Calculated properties

At the HSE06 hybrid DFT level, NaAgSe in P4/nmm, no. 129 ((001) plane strained biaxially by +1.5%, remaining dimensions unchanged) shows a calculated band gap of 1.0 eV.

According to revPBE+D3(BJ), inverse perovskite Ba3PbO has a calculated band gap of 0.0 eV.

According to DFT (PBE), cubic perovskite CaTiO3 has a lowest optical phonon at the zone centre (negative if imaginary) of -148.5 cm⁻¹.

At the DFT (PBEsol) level, ordered In0.5Al0.5 in R-3m, no. 166 shows a density of states within about 0.2 eV of the Fermi level of 0.448 states/eV per atom and a mean Fermi velocity of 13.49 10⁵ m/s.

At the LAK level, Ba2BiTaO6 in P4/mmm, no. 123 (remark: doubtful: it includes the strain energy of another functional's geometry) shows an energy of formation of -2.7 eV per atom.

At the rev-vdW-DF2 level, PbMgSSe in P-6m2, no. 187 (at the lattice parameters of PbCdSSe) shows a mean electron mass of 0.41 electron masses.

According to DFT (PBEsol), a two-dimensional structure of ordered Sn0.5Ge0.5O2 has an electron affinity of 5.5 eV.

According to r2SCAN meta-GGA, ThPt2Ge2 in P4/nmm, no. 129 (-1% isotropic strain within the (001) plane) (remark: doubtful) has an energy relative to the unstrained cell of 1.821 meV/atom.